DFT results

AlGa3In2As6 (space group P1); the study of doping limits (r2SCAN+rVV10, against HSE06's band edges); n-type dopability limit below the conduction-band minimum (CBM) -0.46 eV; p-type doping limit above the VBM -0.57 eV
Nd4SmTbTa2N8 (space group C2); DFT-r2SCAN; G 110 GPa; Young's modulus E 271 GPa
InBrF2 (space group I41/amd); r2SCAN+rVV10; theoretical density 3.89 g/cm3; decomposition energy ΔEd (compound minus competing phases) 47 meV per atom; cohesive energy per atom 3.63 eV atom⁻¹
Ta3AsS6 (space group P6322); DFT-r2SCAN; formation enthalpy -0.98 eV atom⁻¹
ordered Cd0.5Zn0.5Te(010) (space group Pna21); r2SCAN+rVV10; E_surf 0.36 J/m^2
L10 PdNi (space group P4/mmm); DFT-r2SCAN; computed bandgap 0.00 eV
RuYSi2 (space group Cmcm); DFT-r2SCAN; theoretical density 5.80 g/cm3; decomposition energy ΔEd (compound minus competing phases) 41 meV per atom; cohesive energy per atom 5.80 eV atom⁻¹; electronic DOS g(EF) 0.39 per eV per atom
AlAuCu3 (space group P213); DFT-r2SCAN; theoretical density 10.02 g/cm3; decomposition energy ΔEd (compound minus competing phases) 61 meV per atom; cohesive energy per atom 3.87 eV atom⁻¹; electronic DOS g(EF) 0.25 per eV per atom
Fe7Mn2Si3(001) (space group Cmcm); DFT-r2SCAN; electron work function 4.68 eV
fluorite-type SnO2 (space group Fm-3m); DFT-HSE06; computed minimum vertical gap between the valence and conduction bands 3.34 eV; theoretical density 7.79 g/cm3; decomposition energy ΔEd (compound minus competing phases) 306 meV per atom [experiment: SnO2 (cassiterite, P42/mnm): density = 7 g/cm³ (synthetic); SnO2 (tetragonal, P42/mnm): band gap = 3.6 eV]
Mg2AsN3(010) (space group Cmc21); DFT-r2SCAN; E_surf 1.51 J/m^2
Sn4Ca12NaSbTe18 (space group P4mm), neutral Ca monovacancy (VCa), Ca-rich; DFT-r2SCAN; ΔEf 4.36 eV
LuCuO2 (space group P63/mmc); DFT-HSE06; computed minimum vertical gap between the valence and conduction bands 4.13 eV; computed Eg^SOC 3.89 eV
SnRbBr3 (space group Pnma); HSE06+D3; net magnetic moment μ 0.00 μB/atom
Zn3Pt10Ni2Ti(101) (space group P4/mmm); DFT-r2SCAN (remark: on the TiNiPt5Zn side of (101), O next to Ti, H to Pt); H2O dissociated-state energy with the fragments next to each other (r2SCAN meta-GGA) -1.64 eV
V2TeO7 (space group P212121); DFT-r2SCAN; B0 21 GPa